Simulation summary

* amorphous InGaZnO$_{4}$ quenched at 270 K/ps, Ga atom (neighbours O at 1.87, 1.87 and 1.87 Å; H at 1.53 Å; nearest metal Zn at 3.02 Å; 1.53 Å from the defect) at an O vacancy holding one H (charge +1; as H on metal; the missing O was bonded to 1 In and 3 Zn; nearest metals Zn at 1.9 Å, Zn at 2.3 Å, In at 2.6 Å, Zn at 2.9 Å and Ga at 3.2 Å): r2SCAN ΔSCF (remark: not checked against measurements; a learned potential made the glass; includes a lasting rearrangement of the glass; without the cell's charged background, about 0.2 eV higher per unit of positive charge) Ga 2p core-level binding energy shift relative to the Ga average in the defect-free film -0.74 eV
* amorphous In-Ga-Zn-O (In:Ga:Zn = 1:3:2), Ga atom (neighbours O at 1.84, 1.85 and 1.88 Å; H at 1.54 Å; nearest metal Ga at 3.02 Å; 1.54 Å from the defect) at interstitial H (charge -1; as H on metal; nearest metals Ga at 1.5 Å, Zn at 2.5 Å, In at 2.5 Å, Ga at 3.0 Å and Zn at 3.4 Å): r2SCAN ΔSCF (remark: not checked against measurements; a learned potential made the glass; usually not the lowest form at this charge; without the cell's charged background, about 0.2 eV higher per unit of positive charge) Ga 2p core-level binding energy shift relative to the Ga average in the defect-free film -0.72 eV